[DFT-PBEsol] Al₂GaP₃ in Imm2, No. 44, +2% strain along [100], no Poisson relaxation: static dielectric constant κ = 11.4
[DFT-PBEsol] GaAlSSe₂ in Cc, No. 9: static dielectric constant κ = 7.9